Calculated properties

| Compound | Space group | Case | Functional | Remark | Enthalpy of formation [eV per atom] | lab value |
|---|---|---|---|---|---|---|
| LiGaAsCl | #24 | - | GGA-PBE | - | -0.8 | - |
| MgHf$_2$Zr | #25 | - | SevenNet-0 (machine-learned potential) | - | 0.1 | - |
| Ga$_2$GeSiO$_7$ | #8 | - | WC | doubtful: it includes the strain energy of another functional's geometry | -2.0 | - |
| trigonal WVS4 | P-3m1 | - | optB86b-vdW | doubtful: it includes the strain energy of another functional's geometry | -1.0 | - |
| ordered Cd$_{0.5}$Zn$_{0.5}$S$_{0.75}$Se$_{0.25}$ | #156 | - | PET-OMat-S (machine-learned potential) | - | -0.7 | - |
| tetragonal HfNbO4 | I4_1md | - | GGA-PBEsol | doubtful: it includes the strain energy of another functional's geometry | -3.1 | - |
| LiCuI2 | Pmn21 | - | r²SCAN | doubtful: it includes the strain energy of another functional's geometry | -0.9 | - |
| ZrSi$_2$O$_6$ | #21 | - | GGA-PBE | - | -2.9 | - |
| NaNbN$_2$ | #166 | - | GGA-PBEsol | doubtful: it includes the strain energy of another functional's geometry | -0.9 | - |
| ZrSn$_3$S$_8$ | #166 | - | GGA-PBEsol | doubtful: it includes the strain energy of another functional's geometry | -0.7 | - |
| ordered Sc$_{0.5}$Al$_{0.5}$N | #156 | - | MACE-MPA-0 (machine-learned potential) | - | -1.5 | - |
| Te$_2$Se$_7$ | #1 | - | SCAN | doubtful: it includes the strain energy of another functional's geometry | 0.0 | - |
| MgCdMnO$_3$ | #156 | - | PW91 | doubtful: it includes the strain energy of another functional's geometry | -1.7 | - |
| KCoGeO$_4$ | #33 | - | PBE+U | - | -1.8 | - |
| Ta$_2$O$_5$ (tantalum pentoxide) | #59 | - | LDA | - | -3.2 | Ta2O5 (phase not stated): formation enthalpy = -2100 kJ/mol (298 K) |
| Mn$_2$Ag$_4$GaPb | #166 | - | SCAN | doubtful: it includes the strain energy of another functional's geometry | 0.1 | - |
| SrSnTi2O6 | Amm2 | - | SCAN | doubtful: it includes the strain energy of another functional's geometry | -3.0 | - |
| MgHg$_5$S$_3$Se$_3$ | #156 | - | r²SCAN | doubtful: it includes the strain energy of another functional's geometry | -0.4 | - |
| ordered Mg$_{0.25}$Zn$_{0.75}$O | #160 | - | revTPSS | doubtful: it includes the strain energy of another functional's geometry | -1.7 | - |
| Ga4PAs2Sb | I-42m | - | PBE+D3 | - | -0.3 | - |
| ScBa$_2$Cu$_3$O$_7$ | #47 | - | SevenNet-0 (machine-learned potential) | - | -1.8 | - |
| BaSr$_2$MgSn$_2$O$_8$ | #164 | - | r²SCAN | - | -2.4 | - |
| ordered NbAs$_{0.25}$P$_{0.75}$ | #9 | Cc-ordered, unlike-pair fraction 38% | GGA-PBEsol | - | -1.0 | - |
| ordered Ge$_{0.5}$Sn$_{0.5}$MoTe$_3$ | #146 | - | LDA | doubtful: it includes the strain energy of another functional's geometry | 0.2 | - |